DFT results

When one Li atom on free-standing pristine graphene, at 6% biaxial tension is calculated with HSE06+rVV10 on r2SCAN+rVV10 geometries (remark: the same calculation in r2SCAN+rVV10 missed its lab check), the E_bind at the most favourable binding site, free-atom reference, positive when bound is 1.86 eV and the ETS − E_free atom for penetration through the sheet is 3.20 eV.

When the aqueous oxidation of the Ge-Ge bond of GeHF2-GeH3 (a cluster model of germanium) by HO2⁻ (3 further explicit waters, etchant at 1 mol/L, multistep oxidation) is calculated with LC-ωPBE-D3(BJ)/SMD//B3LYP-D4 (remark: this method missed its lab check; the change with temperature is unreliable; ωB97M-V's barriers for Ge and SiGe are far above those from measured etch rates), the base-10 logarithm of the per-bond Eyring rate in s⁻¹ at 80 °C and an etchant concentration of 1 mol L⁻¹ is -5.8.

We ran PBEsol (partly with r2SCAN force constants) + T-matrix and Boltzmann transport on a Ge-on-Ga substitution (Ge(Ga)) in ZnInGaO4 (space group R3m) (modeled as ordered, 1 x 10^20 defects per cm^3 of charge +1, ignoring phonon scattering by free carriers, mean over all directions) (remark: the same calculation in r2SCAN missed its lab check on dopants that give free carriers; the defect's scattering is probably a little low; the real, disordered material conducts heat much less well) and found that its kL (T = 300 K, boundary scattering length 20 nm) is 5.35 W/(m·K), its kL (T = 300 K, boundary scattering length 100 nm) is 9.60 W/(m·K) and its kL (T = 300 K, boundary scattering length 1000 nm) is 16.3 W/(m·K).

We ran a collision-limit estimate on r2SCAN-D4//PBE0-D3(BJ) on the gas-phase reaction InF3(thf) → InF3 + THF (thf: tetrahydrofuran) (remark: not checked against measurements) and found that its upper-limit estimate of log10(k∞ / s⁻¹) at T = 200 °C is 3.8, its upper-limit estimate of log10(k∞ / s⁻¹) at T = 300 °C is 6.2 and its upper-limit estimate of log10(k∞ / s⁻¹) at T = 400 °C is 7.9.

We ran scalar-relativistic r2SCAN on the isolated neutral C–Zn diatomic system (lowest-energy state found, μ > 0 for Zn(δ+) polarity) and found that its dipole moment μ at an interatomic distance of 1.5 Å is 2.14 D, its dipole moment μ at an interatomic distance of 1.6 Å is 2.24 D and its dipole moment μ at an interatomic distance of 1.8 Å is 2.46 D.

When an O atom (bonded to 3 In and 1 Ga; to 2 In and 1 Ga without the defect; 3.63 Å from the defect) at interstitial H (charge +1; as a hydroxyl; nearest metals In at 2.5 Å, In at 2.7 Å, In at 2.7 Å, In at 2.9 Å and In at 3.0 Å) in In-Ga-O in the amorphous phase (In:Ga at. ratio 3:1) is calculated with HSE06 on r2SCAN geometries (remark: such values missed their lab check; a learned potential made the glass; includes a lasting rearrangement of the glass), the nuclear quadrupole coupling constant C_Q of ¹⁷O is 4.32 MHz.

We ran scalar-relativistic CCSD(T) on the isolated neutral Pd–Au diatomic system (lowest-energy state found, with respect to the isolated atoms) (remark: not checked against measurements) and found that its interatomic potential at 1 Å is 281.4 eV, its interatomic potential at 1.1 Å is 180.1 eV, its interatomic potential at 1.2 Å is 116.5 eV, its interatomic potential at 1.3 Å is 76.00 eV, its interatomic potential at 1.4 Å is 48.73 eV and its interatomic potential at 1.5 Å is 31.01 eV.

When a surface Al atom (bonded to 5 O; 1.8 Å below the surface's top heavy atom; one of 5 alike) of hydroxylated (1-102) surface of α-Al2O3 with OH coverages of 4.1 nm⁻² (terminal) and 4.1 nm⁻² (bridging) is calculated with HSE06 ΔSCF on r2SCAN+rVV10 geometries (remark: its calibration, in a metal, may not carry over), the Al 2p3/2 core ionization energy (vacuum-level reference, calibrated using one measured peak) is 79.41 eV.

When the gas-phase reaction Ag(guan) → Ag + guan (guan: N,N'-diisopropyl-2-dimethylamidoguanidinato) is calculated with a collision-limit estimate on r2SCAN-D4//PBE0-D3(BJ) (remark: not checked against measurements), the upper-limit estimate of log10(k∞ / s⁻¹) at T = 200 °C is -2.8, the upper-limit estimate of log10(k∞ / s⁻¹) at T = 300 °C is 0.6 and the upper-limit estimate of log10(k∞ / s⁻¹) at T = 400 °C is 3.0.

We ran r2SCAN+rVV10 on a T-phase (P42/nmc) Hf0.5Zr0.5O2 (110) film with 8 layers of metal ions and vacuum on both sides (indexed on a 3.6 × 3.6 × 5.2 Å cell, Hf and Zr in alternate planes, in-plane lattice relaxed, with areas as cut, bare) (remark: not checked against measurements) and found that its mean cation–O bond length for 2-coordinate O at the surface is 2.02 Å, its ⟨q_Bader⟩ of surface O_2c is -1.27 e, its mean cation–O bond length for 3-coordinate O at the surface is 2.11 Å, its ⟨q_Bader⟩ of surface O_3c is -1.33 e, its mean cation–O bond length for 4-coordinate O at the surface is 2.23 Å and its ⟨q_Bader⟩ of surface O_4c is -1.34 e.

We ran rev-vdW-DF2 on the reaction Ru(CH3)Cp(CO)2(g) + 7 O2(g) → Ru(s) + 8 CO2(g) + 4 H2(g) (remark: this method missed its lab check, putting depositions too far uphill) and found that its electronic energy of reaction is -28.63 eV, its reaction Gibbs energy at 200 °C with all gaseous species at partial pressures of 1 bar is -31.04 eV, its reaction Gibbs energy at 300 °C with all gaseous species at partial pressures of 1 bar is -31.44 eV and its reaction Gibbs energy at 400 °C with all gaseous species at partial pressures of 1 bar is -31.85 eV.

We ran a collision-limit estimate on CCSD(T)//PBE0-D3(BJ) on the gas-phase reaction ReBr4 → ReBr3 + Br (remark: not checked against measurements; a ground state's spin is unsure) and found that its upper-limit estimate of log10(k∞ / s⁻¹) at T = 200 °C is -10.4, its upper-limit estimate of log10(k∞ / s⁻¹) at T = 300 °C is -5.6 and its upper-limit estimate of log10(k∞ / s⁻¹) at T = 400 °C is -2.2.

When the nearest metal to an H on metal at an O vacancy holding two H (charge 0) in amorphous 1:3:6 indium-gallium-zinc oxide is calculated with HSE06 ΔSCF on r2SCAN geometries (remark: not checked against measurements; a learned potential made the glass; some sites include a lasting rearrangement of the glass), the Ga 2p binding energy minus its mean value in the defect-free film (averaged over 4 Ga sites) is 0.10 eV, the ΔEB(Ga 2p) relative to the Ga average in the defect-free film (minimum of 4 Ga sites) is -0.29 eV, the Ga 2p BE shift vs. the defect-free film's Ga mean (highest of 4 sites occupied by Ga) is 0.52 eV and the Ga 2p binding energy shift scatter (1σ, 4 sites where the selected atom is Ga) is 0.33 eV.

When an H atom (neighbours Zn at 1.69 Å (which has 3 O), Zn at 1.96 Å (4 O); nearest O at 2.34 and 2.52 Å) with the most spin in its sphere at an O vacancy holding two H (charge +1; as two H on metals; the missing O was bonded to 2 In, 1 Ga and 1 Zn; nearest metals In at 2.1 Å, In at 2.1 Å, Ga at 2.3 Å, Zn at 2.8 Å and Ga at 3.3 Å) in amorphous 3:1:2 indium-gallium-zinc oxide is calculated with HSE06 on r2SCAN geometries (remark: a learned potential made the glass; this form is never the stable one in HSE06), the s-channel spin population in the atom's projector augmented-wave sphere is 0.241 electrons.

We ran r2SCAN+rVV10//rev-vdW-DF2 on the reaction 3 CoSi(s) + CoH(PF3)4(g) → 4 CoP(s) + 3 SiF4(g) + 1/2 H2(g) (remark: this method missed its lab check, putting depositions too far uphill) and found that its electronic energy of reaction is -9.38 eV, its reaction Gibbs energy at 200 °C with all gaseous species at partial pressures of 1 bar is -11.08 eV, its reaction Gibbs energy at 300 °C with all gaseous species at partial pressures of 1 bar is -11.40 eV and its reaction Gibbs energy at 400 °C with all gaseous species at partial pressures of 1 bar is -11.71 eV.

When a Ga atom (bonded to 5 O at 1.88 to 2.11 Å) in amorphous 2:1:2 indium-gallium-zinc oxide (no defects, quench #3) is calculated with LAK on r2SCAN geometries (remark: such values missed their lab check; a learned potential made the glass; the sign means little, as η is near 1), the gallium-71 quadrupolar coupling C_Q is -3.4 MHz.

When H3PO4 attack on a Si(OH)2F-OSi(OH)3 cluster representing SiO2 with Si–O bond rupture in aqueous medium (3 additional explicit water molecules, 1 M etchant, associative mechanism) is calculated with r2SCAN-D4/SMD//B3LYP-D4 (remark: this method missed its lab check), the complexation free energy at 25 °C (reactant complex minus separated reactants) is 0.3 kJ mol⁻¹, the G(TS1) − G(separated reactants) for Si–O formation at 25 °C is 26.9 kJ mol⁻¹, the ΔG for forming the first intermediate, an adduct, from the separate reactants at 25 °C is 19.1 kJ mol⁻¹, the Gibbs free energy change from the isolated reactants to the second transition state (hydrogen transfer) at 25 °C is 40.4 kJ mol⁻¹, the G_rel of intermediate 2 (adduct, 25 °C, reference: reactants at infinite separation) is 39.8 kJ mol⁻¹ and the free energy at 25 °C of the third activated complex (cleavage of the Si-O bond) with the separated reactants taken as zero is 46.5 kJ mol⁻¹.

When adsorbed NO on the clean p(2×2)-reconstructed Si0.5Ge0.5(100) surface with buckled dimers (coverage 0.82 × 10¹⁴ cm⁻², molecular state) is calculated with ωB97M-V//r2SCAN+rVV10 (remark: the same calculation in r2SCAN+rVV10 missed its lab check; one random arrangement of the alloy; at best metastable, as a reacted form is lower in r2SCAN+rVV10; a bond of the surface opens), the ΔE_ads (negative means binding) is -1.39 eV.

When the reaction H* → H(g) (desorption of a radical) at a surface Al atom on hydrogen-covered AlN(0001) (75% H coverage of the top-layer atoms, lateral cell area 1.00 nm²) is calculated with r2SCAN+rVV10 (remark: not checked against measurements), the E_desorption is 3.72 eV.

We ran r2SCAN-D4//ωB97X-D3(BJ) on the gas-phase dissociation GeCl2(NMe2) → GeCl2 + NMe2 (remark: not checked against measurements) and found that its energy required to break the bond at T = 0 K is 1.26 eV.

When a Zn atom (bonded to 5 O at 1.99 to 2.28 Å) in amorphous 1:3:2 indium-gallium-zinc oxide (no defects, quench #1) is calculated with HSE06 on r2SCAN geometries (remark: such values missed their lab check; a learned potential made the glass; the sign means little, as η is near 1), the C_Q (e²qQ/h) of ⁶⁷Zn is 18.7 MHz.

We ran DFT-HSE06 on H in an interstitial position (H(i)) in zircon-type HfSiO4 (charge 0, spin 1/2, about C2 symmetry, nucleus: Hf with 8 O at 2.11 to 2.26 Å, 4.14 Å from the atom with the most spin, mean of 2 alike) (remark: this charge is never the stable one) and found that its ∫(ρ↑ − ρ↓) dV over the atom's Voronoi cell is 0.007 electrons, its p contribution to the site's PAW-sphere spin magnetisation is 0.001 electrons and its Nd↑ − Nd↓ in the atom's PAW sphere is 0.006 electrons.

We ran r2SCAN-D4//ωB97X-D3(BJ) on the gas-phase dissociation W(C2Me2)(CO)4 → W(CO)4 + MeC≡CMe (C2Me2: 2-butyne) (remark: not checked against measurements) and found that its energy required to break the bond at T = 0 K is 2.48 eV.

We ran rev-vdW-DF2 on CH3 adlayer/TiSi(210) (Si-terminated, b < c < a) (lateral cell area: 0.97 nm²) and found that its work function at a coverage of 9.2 per nm² is 3.54 eV, its average Bader charge per adsorbate at a coverage of 9.2 nm⁻² is -0.62 e, its work function at a coverage of 12.3 per nm² is 4.36 eV and its average Bader charge per adsorbate at a coverage of 12.3 nm⁻² is -0.56 e.